Simulation summary

r²SCAN+rVV10 on rescaled rev-vdW-DF2 geometries gives Si in place of one Mo atom 2.3 Å below the stepped Mo(321) surface (remark: the same calculation in rev-vdW-DF2 missed its lab check on pure metals) a substitution energy E<sub>sub</sub> (Si on the Mo site, elemental solid reference states) of -0.41 eV and a ΔE<sub>seg</sub> (this site minus the equivalent site at 4.0 Å depth) of 0.00 eV.
RPBE on rescaled rev-vdW-DF2 geometries gives Si-terminated MnP-type RhSi(011) with O substituted for one Rh atom 0.8 Å below the surface (axes b < a < c, O relaxes off the site) (remark: the same calculation in rev-vdW-DF2 missed its lab check on pure metals) a formation energy of substitutional O on the Rh site relative to H<sub>2</sub>O(g) − H<sub>2</sub>(g) and Rh(s) of 2.01 eV and a ΔE<sub>seg</sub> (this site minus the equivalent site at 3.3 Å depth) of -0.93 eV.
rev-vdW-DF2 predicts that P in place of one Zr atom 1.1 Å below the Si-terminated ZrSi2(021) surface (axes c < a < b, P relaxes off the site) (remark: this method missed its lab check on pure metals; a whole plane shifted sideways, so it may depend on the slab's size; metastable, as a structure with a displaced host atom lies lower) has a ΔE<sub>sub</sub> (P from PH<sub>3</sub>(g) − 3/2 H<sub>2</sub>(g), Zr to Zr(s)) of 2.87 eV.
RPBE on rescaled rev-vdW-DF2 geometries predicts that Hf in place of one Sc atom 4.9 Å below the Al/Sc-terminated Al3Sc(111) surface (remark: the same calculation in rev-vdW-DF2 missed its lab check on pure metals) has a substitution energy E<sub>sub</sub> (Hf on the Sc site, elemental solid reference states) of 0.11 eV.
r²SCAN+rVV10 on rescaled rev-vdW-DF2 geometries gives Sb substituting for one Ru atom in the first layer of the Ru(0001) surface (remark: the same calculation in rev-vdW-DF2 missed its lab check on pure metals) a ΔE<sub>sub</sub> (Sb from SbH<sub>3</sub>(g) − 3/2 H<sub>2</sub>(g), Ru to Ru(s)) of -3.36 eV and a ΔE<sub>seg</sub> (this site minus the equivalent site at 4.2 Å depth) of -2.90 eV.
BEEF-vdW on rescaled rev-vdW-DF2 geometries gives In substituting for one Ni atom at a depth of 4.2 Å in Al/Ni-terminated NiAl(110) (remark: the same calculation in rev-vdW-DF2 missed its lab check on pure metals) a substitution energy of In for Ni (In referenced to gas-phase InH<sub>3</sub> minus 3/2 H<sub>2</sub>, Ni to ferromagnetic bulk Ni) of 1.31 eV.
RPBE on rescaled rev-vdW-DF2 geometries gives a substitutional I impurity at a lattice site 4.4 Å beneath the (111) surface of Ir (remark: the same calculation in rev-vdW-DF2 missed its lab check on pure metals) a substitution energy ΔE<sub>sub</sub> (I source: HI gas minus 0.5 H<sub>2</sub>, Ir sink: solid Ir) of 4.92 eV.
BEEF-vdW on rescaled rev-vdW-DF2 geometries gives the Br_Rh defect 4.0 Å below the Rh(110) surface (remark: the same calculation in rev-vdW-DF2 missed its lab check on pure metals) a substitution energy ΔE<sub>sub</sub> (Br source: HBr gas minus 0.5 H<sub>2</sub>, Rh sink: solid Rh) of 3.03 eV and a ΔE<sub>seg</sub> (this site minus the equivalent site at 5.2 Å depth) of -0.05 eV.
rev-vdW-DF2 predicts that I_Al in Al<sub>3</sub>Ta(110) (Al termination, depth 4.0 Å) (remark: this method missed its lab check on pure metals) has a substitution energy ΔE<sub>sub</sub> (I source: HI gas minus 0.5 H<sub>2</sub>, Al sink: solid Al) of 4.32 eV.
BEEF-vdW on rescaled rev-vdW-DF2 geometries predicts that the I_Si defect in the first atomic layer of Si-terminated t-MoSi<sub>2</sub>(112) (I relaxes off the site) (remark: the same calculation in rev-vdW-DF2 missed its lab check on pure metals) has a substitution energy ΔE<sub>sub</sub> (I source: HI gas minus 0.5 H<sub>2</sub>, Si sink: solid Si) of -0.53 eV and a ΔE<sub>seg</sub> (this site minus the equivalent site at 4.4 Å depth) of -4.57 eV.
r²SCAN+rVV10 on rescaled rev-vdW-DF2 geometries gives S substituting for one Nb atom in the first layer of the Nb(110) surface (S relaxes off the site) (remark: the same calculation in rev-vdW-DF2 missed its lab check on pure metals) a formation energy of substitutional S on the Nb site relative to H<sub>2</sub>S(g) − H<sub>2</sub>(g) and Nb(s) of -2.13 eV and a ΔE<sub>seg</sub> (this site minus the equivalent site at 4.6 Å depth) of -1.50 eV.
rev-vdW-DF2 predicts that the Ni_Co defect 0.1 Å beneath the Co/Si-terminated (100) surface of CoSi (remark: this method missed its lab check on pure metals; the clean slab may be magnetic) has a substitution energy (Ni taken from ferromagnetic solid Ni, Co returned to ferromagnetic solid Co) of -0.32 eV.
PBEsol on r²SCAN geometries predicts that Rh_Ti in a-Ti<sub>42</sub>C<sub>17</sub>N<sub>41</sub> (mean over sites) (remark: not checked against measurements; a learned potential made the glass) has a formation energy of the substitutional atom, bulk Rh and Ti references of 3.61 eV.
rev-vdW-DF2 gives Ag in place of one Si atom 1.9 Å below the Si-terminated TaSi2(10-12) surface (remark: this method missed its lab check on pure metals) a substitution energy E<sub>sub</sub> (Ag on the Si site, elemental solid reference states) of 2.42 eV and a ΔE<sub>seg</sub> (this site minus the equivalent site at 4.2 Å depth) of 0.15 eV.
BEEF-vdW on rescaled rev-vdW-DF2 geometries predicts that N in place of one Ti atom 1.3 Å below the Si-terminated C49-TiSi2(021) surface (axes a < c < b, N relaxes off the site) (remark: the same calculation in rev-vdW-DF2 missed its lab check on pure metals; the real surface would probably be partly covered by its own adatoms; a host atom moved far off its site) has a ΔE<sub>sub</sub> (N from NH<sub>3</sub>(g) − 3/2 H<sub>2</sub>(g), Ti to Ti(s)) of 2.57 eV and a ΔE<sub>seg</sub> (this site minus the equivalent site at 4.5 Å depth) of -1.40 eV.
r²SCAN+rVV10 on rescaled rev-vdW-DF2 geometries gives Al in place of one Cu atom 3.5 Å below the Al-terminated θ-CuAl2(001) surface (remark: the same calculation in rev-vdW-DF2 missed its lab check on pure metals) a substitution energy E<sub>sub</sub> (Al on the Cu site, elemental solid reference states) of 1.00 eV.
RPBE on r²SCAN geometries gives Rh on Ta's site in amorphous Ru50Ta50 (mean over sites) (remark: not checked against measurements; a learned potential made the glass; only 2 sites gave a value) a formation energy of the substitutional atom, bulk Rh and Ta references of -0.11 eV.
rev-vdW-DF2 predicts that As substituting for one Ir atom at a depth of 2.3 Å in Al/Ir-terminated IrAl(110) (remark: this method missed its lab check on pure metals) has a ΔE<sub>sub</sub> (As from AsH<sub>3</sub>(g) − 3/2 H<sub>2</sub>(g), Ir to Ir(s)) of 1.83 eV and a ΔE<sub>seg</sub> (this site minus the equivalent site at 4.4 Å depth) of -0.86 eV.
r²SCAN+rVV10 on rescaled rev-vdW-DF2 geometries predicts that the Ag_W defect 4.6 Å below the W(100) surface (remark: the same calculation in rev-vdW-DF2 missed its lab check on pure metals) has a substitution energy E<sub>sub</sub> (Ag on the W site, elemental solid reference states) of 2.76 eV.
RPBE on rescaled rev-vdW-DF2 geometries gives substitutional Ti at the Co site 0.7 Å below the Si-terminated CoSi<sub>2</sub>(111) surface (remark: the same calculation in rev-vdW-DF2 missed its lab check on pure metals; the thin clean slab is slightly more stable with its upper planes slid) a reaction energy for substituting Ti for Co, consuming solid Ti and forming ferromagnetic solid Co of 0.89 eV.
RPBE on rescaled rev-vdW-DF2 geometries gives one Ga atom filling a single Si vacancy in the top atomic layer of the Si-terminated (011) facet of IrSi (axes b < a < c) (remark: the same calculation in rev-vdW-DF2 missed its lab check on pure metals) a ΔE<sub>sub</sub> (Ga from GaH<sub>3</sub>(g) − 3/2 H<sub>2</sub>(g), Si to Si(s)) of -0.86 eV and a ΔE<sub>seg</sub> (this site minus the equivalent site at 4.5 Å depth) of -0.65 eV.
BEEF-vdW on rescaled rev-vdW-DF2 geometries gives Ru in place of one Mo atom 0.6 Å below the Si-terminated Mo3Si(110) surface (remark: the same calculation in rev-vdW-DF2 missed its lab check on pure metals) a substitution energy E<sub>sub</sub> (Ru on the Mo site, elemental solid reference states) of 0.08 eV and a ΔE<sub>seg</sub> (this site minus the equivalent site at 4.1 Å depth) of -0.35 eV.
BEEF-vdW on rescaled rev-vdW-DF2 geometries predicts that the Sn_Al defect 2.2 Å beneath the Al/Rh-terminated (110) surface of RhAl (remark: the same calculation in rev-vdW-DF2 missed its lab check on pure metals) has a substitutional defect formation energy with chemical potentials from solid α-Sn and solid Al of 1.90 eV and a ΔE<sub>seg</sub> (this site minus the equivalent site at 4.3 Å depth) of -0.24 eV.
RPBE on r²SCAN geometries predicts that In on Ta's site in amorphous Ta50Si20N30 (mean over sites) (remark: not checked against measurements; a learned potential made the glass) has a formation energy of the substitutional atom, bulk In and Ta references of 2.36 eV.